DFT results

HSE predicts that Sb on Si's site near the interface of SiO2 on the polar faces of 4H-SiC (1.3 Å into the 4H-SiC from interface 2, the C face, (000-1), of 4H-SiC against SiO2, at a site bonded to 4 C, Fermi level at the VBM of 4H-SiC, against rhombohedral Sb and Si) (remark: one site in one model; includes a wider rearrangement of the stack; not converged with the cell's size; not checked against measurements) has a formation energy (charge -1) of 6.55 eV.
HISS gives H_i near the interfaces of the HfO2/SiO2/Si(110) stack (1.2 Å into the Si from interface 1, the upper (110) face of Si against SiO2, bonded to 1 O at charge +1, bonded to 1 Si at charge -1, Fermi level at the VBM of Si, against H2 molecules) (remark: one site in one model; not checked against measurements) a formation energy (charge 0) of 1.02 eV.